r²SCAN+rVV10 run on S4 Ta1 (space group C2/c, monoclinic) finished: bulk over shear modulus = 2.09, longitudinal sound speed = 2.90 km/s, transverse sound speed = 1.57 km/s, mean sound speed = 1.75 km/s, Debye temperature = 185 K, minimum lattice thermal conductivity = 0.42 W/(m K)
r2SCAN run on Ge2 Pt2 Sr1 (space group I4/mmm, tetragonal) finished: absorption of a small sphere in water (400 to 700 nm) = 29 μm²/μm³, absorption of a small sphere in water (700 to 1350 nm) = 5.5 μm²/μm³
r2SCAN run on Ag1 Ca6 Zn5 (space group Cmmm, orthorhombic) finished: interband ε2 (0.5 eV) = 49, interband ε2 (0.75 eV) = 15, interband ε2 (1 eV) = 7.3, interband ε2 (1.25 eV) = 4.7, interband ε2 (1.5 eV) = 3.8, interband ε2 (2 eV) = 5.8
r2SCAN run on Sr3LaIr8 (space group R3m) finished: sizes of spin moments (with spin-orbit coupling, Ir) = 0.07 μB, net spin moment (with spin-orbit coupling) = 0.56 μB per formula unit
r²SCAN+U run on AlNbVO6 (space group P42nm) finished: quadrupole coupling size (Nb) = 43.5 MHz, highest NQR line (Nb) = 7.23 MHz, field gradient Vzz (V) = 7.43 ×10²¹ V/m², field gradient's asymmetry (V) = 0.00, quadrupole coupling size (V) = 9.34 MHz, highest NQR line (V) = 2.00 MHz
r²SCAN+rVV10 run on Nb1 Se2 Te6 W3 (space group Pmm2, orthorhombic) finished: field gradient Vzz (Nb) = -6.83 ×10²¹ V/m², field gradient's asymmetry (Nb) = 0.87, quadrupole coupling size (Nb) = 52.8 MHz, highest NQR line (Nb) = 8.24 MHz, field gradient Vzz (Se) = -10.5 ×10²¹ V/m², field gradient's asymmetry (Se) = 0.44
r2SCAN run on As4 Ca1 Sc1 Y2 (space group P2/m, monoclinic) finished: plasma frequency = 3.05 eV, rms Fermi velocity = 4.99 ×10⁵ m/s, resistivity times mean free path = 28.3 ×10⁻¹⁶ Ω m², lowest plasma frequency = 2.87 eV, highest plasma frequency = 3.19 eV, resistivity times mean free path along best axis = 26.3 ×10⁻¹⁶ Ω m²
r2SCAN run on Na1 Pm1 S2 (space group R-3m, rhombohedral) finished: quadrupole coupling size (S) = 0.074 MHz, highest NQR line (S) = 0.037 MHz